DFT results

| crystal | space group | theory | remark | ΔH_f [eV atom⁻¹] | experiment |
|---|---|---|---|---|---|
| PtAlSn | F-43m | r²SCAN+rVV10 | - | -0.7 | - |
| Sc2Ti3Ir | #166 | r2SCAN | - | -0.4 | - |
| RhPt2Zn | #123 | PET-MAD-S 1.6 (machine-learned potential) | - | -0.3 | - |
| KLu2FeS6 | #148 | r2SCAN | - | -1.3 | - |
| ordered In0.5Ga0.5Ni | #123 | SevenNet-l3i5 (machine-learned potential) | - | -0.3 | - |
| FeRh4 | #87 | r2SCAN | not the ground state | -0.1 | - |
| CdGaAsS | #160 | PBEsol | - | -0.5 | - |
| NiAs-type CrSe | - | PBEsol | not the ground state | -0.2 | - |
| Cs2LiAlH6 | P-3m1 | r2SCAN | - | -0.4 | - |
| RhNiP | #189 | HSE06 | doubtful: it includes the strain energy of another functional's geometry | -0.8 | - |
| Pd2GeSi | Fm-3m | r2SCAN | - | -0.2 | - |
| NiSi | P4/nmm | RPA@r²SCAN | - | -0.3 | NiSi (Pnma): formation enthalpy = -20.6 kcal/mol (298 K) |